DFT results

Within LAK, Rb2SrSn2S4 [C2/m] (remark: doubtful: it includes the strain energy of another functional's geometry) is found to have a ΔEf of -1.27 eV atom⁻¹.
MgGa2GeN4 [I-42m] was studied in r2SCAN, where its ΔEf equals -0.67 eV atom⁻¹.
BeAg2SiTe3Se [P1] was studied in HSE06, where its ΔEf equals -0.32 eV atom⁻¹.
Ti6AlSnC2 [Fm-3m] was studied in RPA@r²SCAN, where its ΔEf equals -0.63 eV atom⁻¹.